Calculated properties

DFT-PBEsol gives the band of the O-H stretch of OH bonded to Si (9 modes per cell) on OH/Si(111) at 1 ML coverage (one OH atop each surface Si) (cell area 1.2 nm²) (remark: an idealized termination) a mean bond distance of the stretching bonds of 0.975 angstrom.
DFT-PBEsol predicts that the band of the Si-O stretch of O bonded to Hf and Si (mixed with the Hf-O stretch of O bonded to Hf and Si; one mode per cell) at the reacting site after the step O-H* + HfCl4 → O-HfCl3* + HCl on SiO2 (amorphous, dried, strained and exposed Si sites, 1.4 free OH/nm²) (cell area 1.5 nm²) (remark: one small patch, and a learned potential made the glass; the product may have lower forms) has a mean bond distance of the stretching bonds of 1.634 angstrom.